LDA run on tetragonal Ca2Ag4ZnAl3 (P-4m2, #115), O_i^{0} defect, 30 atoms per supercell finished: N(E) within ~0.4 eV of E_F = 0.442 states/eV per atom
vdW-DF-cx run on tetragonal YSi3 (I4/mmm, #139), Mo_Y defect (site 2 of 2), x_Mo = 25% finished: N(E) within ~0.4 eV of E_F = 0.408 states/eV per atom
rMS-RPBEl run on La3Ru2Sn7 (P2/m) finished: N(E) within ~0.4 eV of E_F = 0.618 states/eV per atom
rVV10 run on cubic ordered PuAs0.75P0.25 (Pm-3m, #221), Zn_P defect, substitution level 1/4 finished: N(E) within ~0.4 eV of E_F = 2.494 states/eV per atom, spin polarisation near the Fermi level = 96.78 %, cell spin magnetic moment = 82.95 μ_B, maximum local spin moment = 4.805 μ_B
HSE run on cubic Sc2RhZn (Fm-3m, #225), Vac_Rh^{0} defect, 32 atoms per supercell finished: N(E) within ~0.4 eV of E_F = 0.484 states/eV per atom
SG4 run on trigonal TaGe2 (P3212, #153), Pb_Ge defect, substitution level 1/18 (remark: doubtful: the average over energy may be far from the value at the Fermi level itself, and can even change the other way) finished: N(E) within ~0.4 eV of E_F = 0.325 states/eV per atom
HSE run on tetragonal Zr4AuIn3 (P4/mmm, #123), Hf_Zr defect (next to 8 In and 4 Zr), substitution level 1/16 finished: N(E) within ~0.4 eV of E_F = 0.506 states/eV per atom
HSE12 run on HfPtSe2Te2 (P-3m1), neutral Se-on-Hf antisite, 24-atom cell (remark: doubtful) finished: N(E) within ~0.4 eV of E_F = 0.083 states/eV per atom